A neutral H interstitial in ScHfPt6 in P4/mmm (32-atom cell) was studied in DFT-r2SCAN, where its mean density of states in a window of roughly ±0.4 eV centred on EF equals 0.365 states/eV per atom.

Within DFT-PBEsol, the (10-10) surface of Sc2BiSe in R-3m (5.7 Å film) is found to have a mean density of states in a window of roughly ±0.2 eV centred on EF of 0.634 states/eV per atom.

Within DFT (LDA), HfZr5GaBi2 in Amm2, orthorhombic (remark: doubtful: it includes the strain energy of another functional's geometry) is found to have a mixing energy relative to Hf6GaBi2 and Zr6GaBi2 in the P-62m structure of -13.84 meV atom⁻¹.

CeFe2P2(100) in I4/mmm, tetragonal (slab thickness = 3.8 Å) was studied in DFT-r2SCAN, where its surface formation energy equals 1.7 J/m2.

Al4CS4 in Cmc21, orthorhombic was studied in DFT-r2SCAN, where its E_form equals -1.0 eV atom⁻¹.

Neutral antisite Cu on the U sublattice (Cu_U) in CsUCuSe3 in Cmcm, orthorhombic (36-atom supercell) was studied in DFT-HSE06, where its mean density of states in a window of roughly ±0.4 eV centred on EF equals 0.032 states/eV per atom, its spin polarization ratio near the Fermi energy equals 82.89 %, its cell spin magnetic moment equals 7 μB and its largest on-site spin moment equals 1.894 μB.

A 2D sheet of ordered MoS0.5Se1.5 in Pmc21, orthorhombic (2 monolayers) was studied in r2SCAN+D3(BJ) (remark: doubtful), where its IP equals 5.7 eV.

Within DFT-PBEsol, a neutral Sn vacancy (V_Sn) in MgScPd4Sn2 in R-3m, rhombohedral (32 atoms per supercell, pure elements as reference) is found to have a defect formation enthalpy ΔHf of 2.6 eV.

CaMgS2O8 in P-3m1, trigonal was studied in DFT-r2SCAN, where its cell length a equals 5.087 Å and its length of lattice vector c equals 6.614 Å.

Within DFT (LDA), ZrNb2MoN4(11-20) in P3m1, trigonal (slab thickness = 4.5 Å) is found to have a mean density of states in a window of roughly ±0.2 eV centred on EF of 0.714 states/eV per atom.

Neutral antisite Zn on the Cu sublattice (Zn_Cu) (site 2 of 3) in Ca2Cu4ZnGe3 in P-4m2, tetragonal (30 atoms per supercell, pure elements as reference) was studied in DFT (LDA) (remark: doubtful: it includes the strain energy of another functional's geometry), where its defect formation enthalpy ΔHf equals -0.1 eV.

A Ru-for-Fe substitution (Ru_Fe) in FeCoPt2 in Cmmm, orthorhombic (1 in every 8 substituted) was studied in BEEF-vdW, where its mean density of states in a window of roughly ±0.4 eV centred on EF equals 1.009 states/eV per atom, its spin polarization ratio near the Fermi energy equals -51.60 %, its cell spin magnetic moment equals 42.7 μB and its largest on-site spin moment equals 3.055 μB.

Mg2Zn2Al in P4/mbm, tetragonal was studied in DFT-PBEsol, where its volume equals 18 Å³/atom.

Within DFT-HSE06, ordered Hg0.5Zn0.5S(010) in Pna21, orthorhombic (slab thickness = 11.9 Å) is found to have an IP of 6.5 eV.

A Si-for-N substitution (Si_N) (next to 1 Al, 2 Ga and 1 In) in InGaAlN3 in Cc, monoclinic (Si doping level: 16.7%) was studied in MVS (remark: doubtful: the moment doesn't fit the electron count, so bands are partly filled on this k-mesh), where its cell spin magnetic moment equals 0.680 μB and its largest on-site spin moment equals 0.156 μB.

Within SOGGA, Mo2RuCu(110) in P4mm, tetragonal (slab thickness = 9.0 Å) is found to have a WF of 4.8 eV.

CsNa2TaSe2S2 in Fmm2, orthorhombic was studied in DFT-PBEsol, where its average distance between each Se atom and its closest neighbour equals 2.415 Å.

Fe4Rh5Zn(110) in P4/mmm, tetragonal (slab thickness = 4.2 Å) was studied in HSEsol, where its net magnetic moment μ equals 1.9 Bohr magnetons per atom.

Sc2Ir3Zn(10-10) in P-3m1, trigonal (slab thickness = 11.5 Å) was studied in PET-OMat-S (machine-learned potential), where its surface formation energy equals 1.9 J/m2.

Nb2MnSi2(100) in P4/mbm, tetragonal (slab thickness = 9.5 Å) was studied in HISS (remark: not the ground state), where its WF equals 4.1 eV.

Within DFT-HSE06, Pb2HgS3 in C2/m, monoclinic is found to have an E_form of -0.4 eV atom⁻¹.

Within MACE-MPA-0 (machine-learned potential), Ca2SiGeO6 in Fm-3m, cubic is found to have an incompressibility of 179 GPa.

Neutral antisite Pt on the Ir sublattice (Pt_Ir) in Sc4IrPt2Zn in R-3m, rhombohedral (32-atom supercell) was studied in DFT-r2SCAN, where its mean density of states in a window of roughly ±0.4 eV centred on EF equals 0.537 states/eV per atom.

Within mBEEF, a W-for-Ta substitution (W_Ta) (site 4 of 5) in Ta5NbC3 in P3m1, trigonal (1 in every 20 substituted) (remark: doubtful: it includes the strain energy of another functional's geometry) is found to have a substitution energy E_sub of 0.9 eV.